Formula; Space group; System; Theory; Remark; Principal ¹⁷O hyperfine value (smallest in size) [MHz]; Principal ¹⁷O hyperfine value (middle in size) [MHz]; Principal ¹⁷O hyperfine value (largest in size) [MHz]; Core-polarization part of the isotropic ¹⁷O hyperfine coupling [MHz]
cubic Y₂O₃; -; pair made of germanium substituting for yttrium and calcium substituting for yttrium, charge +2, spin 1, on the Y site with 6 O at a mean 2.28 Å and the Y site with 6 O at a mean 2.28 Å, about C1 symmetry, nucleus: O with 4 Y at 2.20 to 2.36 Å, 2.76 Å from the atom with the most spin; HSE; -; -1.02; -1.08; -18.0; 4.77
α-quartz SiO₂; P3₂21, trigonal; pair made of the lithium interstitial and hafnium substituting for silicon, charge 0, spin 1/2, about C2 symmetry, nucleus: O with 1 Si at 1.59 Å, 1 Li at 1.82 Å and 1 Hf at 2.04 Å, 2.04 Å from the atom with the most spin, mean of 2 alike; HSE; this charge is never the stable one; -18.4; -19.6; -31.6; 2.33
α-Al2O3; R-3c; Ga on Al's site next to La on Al's site, charge +2, spin 1, about C1 symmetry, nucleus: O with 2 Al at 1.89 to 1.94 Å, 1 Ga at 1.94 Å, 1 O at 2.17 Å and 1 La at 2.23 Å, 2.17 Å from the atom with the most spin; HSE; -; -6.76; -7.11; -78.5; 20.0
monoclinic ZrO₂; P2₁/c, monoclinic; pair made of lanthanum substituting for zirconium and lanthanum substituting for zirconium, charge -1, spin 1/2, about C1 symmetry, nucleus: O with 2 Zr at 2.18 Å and 1 La at 2.54 Å, with the most spin; HSE; this charge is never the stable one; 76.9; 77.1; -292; 105
HfZrO4; Pc; La on Hf's site next to W on Hf's site, polar orthorhombic phase, Hf and Zr in alternate (001) planes, charge -2, spin 3/2, about C1 symmetry, nucleus: O with 1 Hf at 2.01 Å and 2 Zr at 2.02 to 2.15 Å, 2.91 Å from the atom with the most spin; HSE; -; -6.00; -6.02; -8.33; 0.29
hafnon (HfSiO₄); -; germanium substituting for hafnium, charge +1, spin 1/2, about C1 symmetry, nucleus: O with 1 Si at 1.67 Å and 1 Hf at 2.16 Å, with the most spin; HSE; -; 66.0; 67.0; -278; 96.6
monoclinic HfO2; P21/c; vanadium (V, which isn't a vacancy) on Hf's site, charge +2, spin 1/2, about C1 symmetry, nucleus: O with 3 Hf at 2.05 to 2.14 Å, 2.55 Å from the atom with the most spin; HSE; a lower, rearranged state exists; 1.23; 1.69; -55.5; 16.1
wurtzite ZnO; -; pair made of a zinc monovacancy and sulfur substituting for oxygen, charge +1, spin 1/2, about C1 symmetry, nucleus: O with 4 Zn at 1.93 to 2.01 Å, 3.7 Å from the atom with the most spin; HSE; -; -3.47; -3.53; -14.2; 2.92